According to LDA, w-ZnO:Mg with Mg at 16.7% of cation sites (Zn40Mg8O48 SQS (one configuration), (0001) film strained biaxially by +1%, homogeneous +P to -P or reverse switching through the layered hexagonal structure) has a spontaneous polarization (half the charge switched along c) of 82.1 μC/cm².

At the LDA level, w-AlN:Sc with Sc at 37.5% of cation sites (zero external stress, single Al30Sc18N48 SQS cell, concerted ferroelectric switching via layered hexagonal geometry) shows a spontaneous polarization (half the charge switched along c) of 104.5 μC/cm².

At the r²SCAN level, vacancy-compensated ZrO2:Y (space group Pca21, 6.25 at.% Y on a cation basis, 1.56% of O sites empty, dopants filling neighboring cation planes ⊥ c in turn) (mechanically free, Zr30Y2O63 cell, homogeneous polarization reversal along the pathway through the tetragonal polymorph) shows a spontaneous polarization (half the charge switched along c) of 43.3 μC/cm².

At the r²SCAN level, w-AlN:Sc with Sc at 8.33% of cation sites (Al44Sc4N48 SQS (one configuration), (0001) film strained biaxially by 0%, homogeneous +P to -P or reverse switching through the layered hexagonal structure) shows a spontaneous polarization (half the charge switched along c) of 129.2 μC/cm².

At the r²SCAN level, w-AlN:Sc with Sc at 41.7% of cation sites (zero external stress, single Al28Sc20N48 SQS cell, concerted ferroelectric switching via layered hexagonal geometry) shows a spontaneous polarization (half the charge switched along c) of 104.7 μC/cm².

At the GGA-PBEsol level, w-Al0.75Sc0.25N:Ga with Ga at 16.7% of cation sites (Al28Sc12Ga8N48 SQS (one configuration), (0001) film strained biaxially by 0%, homogeneous +P to -P or reverse switching through the layered hexagonal structure) shows a spontaneous polarization (half the charge switched along c) of 118.4 μC/cm².

At the GGA-PBEsol level, wurtzite AlN with Ga on 8.33% of the cation sites (stress-free, one quasi-random Al44Ga4N48 cell, uniform polarization reversal through the layered hexagonal structure) shows a spontaneous polarization (half the charge switched along c) of 134.2 μC/cm².

At the r2SCAN+rVV10 level, wurtzite Al0.67Sc0.33N:Zn (12.5% of cation sites) with compensating N vacancies (4.17% of N sites) (zero external stress, single Al26Sc16Zn6N46 SQS cell, concerted ferroelectric switching via layered hexagonal geometry) shows a spontaneous polarization (half the charge switched along c) of 86.6 μC/cm², a mean travel of the anions relative to the cations of 0.862 Å and an effective charge of an anion over its travel of -3.07 e.

According to GGA-PBEsol, w-AlN:B with B at 8.33% of cation sites (Al44B4N48 SQS (one configuration), (0001) film strained biaxially by -2%, homogeneous +P to -P or reverse switching through the layered hexagonal structure) has a spontaneous polarization (half the charge switched along c) of 147.6 μC/cm².

According to r²SCAN, magnesium-doped wurtzite ZnO, 25% of cation sites, column-ordered along the c direction (unstressed, Zn36Mg12O48 simulation cell, collective (uniform) polarization switching through a layered hexagonal intermediate structure) has a spontaneous polarization (half the charge switched along c) of 82.9 μC/cm².

According to LDA, o-HfO2 (Pca2₁, polar) (+2% biaxially strained (101) film, homogeneous polarization reversal by polar/spacer layer interchange) (remark: not checked against measurements) has a spontaneous polarization (half the charge switched along c) of 51.9 μC/cm².

At the GGA-PBEsol level, w-AlN:Gd with Gd at 8.33% of cation sites (Al44Gd4N48 SQS (one configuration), (0001) film strained biaxially by -3%, homogeneous +P to -P or reverse switching through the layered hexagonal structure) shows a spontaneous polarization (half the charge switched along c) of 141.8 μC/cm².

At the r²SCAN level, w-Ga0.75Sc0.25N:Al with Al at 50% of cation sites (zero external stress, single Al24Sc12Ga12N48 SQS cell, concerted ferroelectric switching via layered hexagonal geometry) shows a spontaneous polarization (half the charge switched along c) of 119.0 μC/cm².

At the GGA-PBEsol level, wurtzite-type GaN ((0001) layer under equibiaxial strain of +1%, domain-wall-free polarity inversion through the h-BN-like layered structure) shows a spontaneous polarization (half the charge switched along c) of 129.9 μC/cm².

At the r2SCAN+rVV10 level, wurtzite GaN:Zn (12.5% of cation sites) with compensating N vacancies (4.17% of N sites) (zero external stress, single Ga42Zn6N46 SQS cell, concerted ferroelectric switching via layered hexagonal geometry) shows a spontaneous polarization (half the charge switched along c) of 125.2 μC/cm², a mean travel of the anions relative to the cations of 1.270 Å and an effective charge of an anion over its travel of -2.95 e.

According to r²SCAN, wurtzite ZnO with Mg on 58.3% of the cation sites (stress-free, one quasi-random Mg28Zn20O48 cell, uniform polarization reversal through the layered hexagonal structure) has a spontaneous polarization (half the charge switched along c) of 79.6 μC/cm².